MS2 predicts that Y2C3N6 (space group C2/m) has a calculated band gap of 2.74 eV.
PBEsol predicts that Mn5B6 (space group #65) (moments aligned ferromagnetically) has a density of states within about 0.4 eV of the Fermi level of 0.616 states/eV per atom, a spin polarisation near the Fermi level of 13.35 %, a shear modulus (Hill average) of 180.6 GPa, a Young's modulus (Hill average) of 444.0 GPa, a largest spin moment on one atom of 1.600 μB and a Poisson's ratio (Hill average) of 0.229.
PBEsol predicts that LaYSi2O7 (space group #15) (ordered, space group C2, 33% unlike pairs) has a mean electron mass of 0.55 m_e.
r2SCAN+D3(BJ) predicts that TiSe3 (space group #63) (under biaxial strain of +2.4% in the (010) plane) has a lattice constant a of 5.437 Å, a lattice constant b of 18.35 Å, a lattice constant c of 3.634 Å, a density of 5.217 g/cm³, a mean distance to the nearest neighbour of 2.459 Å and a shortest distance from Se to its first shell of neighbours of 2.317 Å.
MACE-MPA-0 (machine-learned potential) predicts that Ta2Nb2VC5 (space group #160) has a shear modulus (Hill average) of 193.8 GPa, a Young's modulus (Hill average) of 486.7 GPa, an elastic constant C11 of 587.6 GPa, an elastic constant C12 of 194.2 GPa, an elastic constant C13 of 225.9 GPa and an elastic constant C33 of 526.7 GPa.
LDA gives NbMoCo6 (space group P4/mmm) (remark: doubtful: it includes the strain energy of another functional's geometry) an energy of formation of -0.10 eV/atom.
PBEsol gives W3Pt2Ni (space group #123) a calculated band gap of 0.00 eV.
HSE06+D3 gives beta-TeO2 (space group #61) (-4.5% biaxial strain parallel to (001), zero out-of-plane strain) a mean distance to the nearest neighbour of 1.898 Å, a shortest distance from Te to its first shell of neighbours of 1.895 Å and a longest distance from Te to its first shell of neighbours of 2.117 Å.
PBEsol gives UNCl (space group #129) (+3% [001] uniaxial strain) a largest spin moment on one atom of 1.543 μB, an energy relative to the unstrained cell of 1.178 meV/atom and a uniaxial stress, positive in tension of 0.765 GPa.
WC predicts that NbIrSi (space group #216) (in the NbIrGe lattice) has a calculated smallest direct gap of 0.948 eV.
PBEsol predicts that Mg5CrNi2O8 (space group P4/mmm) has a density of states within about 0.4 eV of the Fermi level of 0.213 states/eV per atom, a spin polarisation near the Fermi level of -39.67 %, a shear modulus (Hill average) of 92.18 GPa, a Young's modulus (Hill average) of 235.1 GPa, an elastic constant C11 of 281.1 GPa and an elastic constant C12 of 115.9 GPa.
SevenNet-0 (machine-learned potential) gives Sr2Ti2P2OF2 (space group #139) a volume of 16.5 Å³/atom.